1. reaction Cu(hfac)* → Cu* + hfac* on Cu(111), hfac: hexafluoroacetylacetonate: optB88-vdW//rev-vdW-DF2 (remark: the same calculation in rev-vdW-DF2 missed its lab check) forward activation barrier from the adsorbed reactant 0.63 eV